Simulation summary

## Bi6FeP2O14F2 (C2/c)
r2SCAN+U results
magnetic moment per atom: 0.00 Bohr magnetons per atom

## Sr(HSeO3)2 (P-1)
r2SCAN+rVV10 results
elastic tensor component C44: 11.9 GPa
elastic tensor component C55: 21.4 GPa
elastic tensor component C66: 29.0 GPa
elastic tensor component C14: -2.1 GPa
elastic tensor component C15: 3.2 GPa
elastic tensor component C16: 3.8 GPa

## Sc6Si2PSe3 (C2/m)
r2SCAN results
reflectance (λ = 450 nm): 35 %
reflectance (λ = 550 nm): 39 %
reflectance (λ = 633 nm): 43 %
reflectance (λ = 650 nm): 44 %

## Pt2Bi (C2/m)
r2SCAN results
principal component of the electric field gradient at the bismuth site: 24.3 ×10²¹ V/m²
bismuth electric field gradient (EFG) asymmetry parameter: 0.34
size of the Bi NMR quadrupolar coupling CQ: 248 MHz
highest Bi NQR frequency: 41.0 MHz

## K2ZnGeF6 (R-3)
r2SCAN shifted to the HSE06 gap results
refractive index extrapolated to infinite wavelength: 1.61
ion-clamped dielectric constant: 2.60
refractive index at 589 nm: 1.64
optical anisotropy Δn in the long-wavelength limit: 0.004
double refraction for 589 nm light: 0.003
Vd: 33

## KMn(HCO2)3 (C2/c)
r2SCAN+U results
electron effective mass for density of states calculations: 13 m_e
conduction-band effective DOS at room temperature: 1.2e+21 cm^-3
gap to the next-higher conduction band in the same spin channel: 0.01 eV
effective mass (holes): 27 m_e
hole DOS mass mdh: 15 m_e
hole effective density of states (Nv) at room temperature: 1.5e+21 cm^-3

## Mg14SiBi (Amm2)
r2SCAN results
Fermi-level density of states: 0.35 per eV per atom

## Rb2AgHg2Cl8 (C2/m)
r2SCAN+rVV10 results
m*h,b: 2.6 m_e

## PbTaSe2 (P-6m2)
r2SCAN results
shear modulus μ: 24.0 GPa
Young's modulus: 64.1 GPa
Poisson coefficient: 0.34
density: 9.25 g/cm³
bulk modulus (K): 65.5 GPa
universal elastic anisotropy index: 8.1

## CsZn2(BO3)Cl2 (R32)
r2SCAN shifted to the HSE06 gap results
direct-transition absorption onset at α = 1 × 10⁴ cm⁻¹: 6.02 eV
theoretical excess of the optical onset over the energy gap: 0.38 eV
direct-transition absorption onset at α = 10 × 10⁴ cm⁻¹: 6.78 eV
α_direct at λ = 589 nm: 0.00 per μm
ideal solar conversion efficiency of a 0.5 micron thick PV cell without phonon-assisted absorption: 0.0 %

## Hf6SnC (R-3)
r2SCAN results
small-sphere absorption in water over the 400–700 nm range: 13 μm²/μm³
small-sphere absorption in water over the 700–1350 nm range: 5.1 μm²/μm³

## K4AgBr6 (P4/mnc)
HSE06 results
theoretical smallest valence-to-conduction band separation at the same k-point: 0.83 eV

## Tl4CoBr6 (Cc)
r2SCAN+U+rVV10 results
n(Tl 6s) per atom summed over filled states: 1.9
centre of gravity of the occupied Tl 6s states with respect to the top of the valence band: -3.60 eV
n(Tl 6p) per atom summed over filled states: 0.8
n(Co 3d) per atom summed over filled states: 7.3
centre of gravity of the occupied Co 3d states with respect to the top of the valence band: -3.70 eV
n(Br 4p) per atom summed over filled states: 5.4

## Sr2Sn3 (P4/mbm)
r2SCAN results
principal component of the electric field gradient at the strontium site: 3.80 ×10²¹ V/m²
strontium electric field gradient (EFG) asymmetry parameter: 0.41
size of the Sr NMR quadrupolar coupling CQ: 28.0 MHz
highest Sr NQR frequency: 4.60 MHz

## Ca2Ti7O16 (R-3)
r2SCAN results
principal component of the electric field gradient at the calcium site: -1.61 ×10²¹ V/m²
calcium electric field gradient (EFG) asymmetry parameter: 0.00
size of the Ca NMR quadrupolar coupling CQ: 1.58 MHz
highest Ca NQR frequency: 0.340 MHz

## CsKSiTe2Se (C2/m)
r2SCAN+rVV10 results
theoretical spin-orbit-corrected direct band-gap energy: 1.35 eV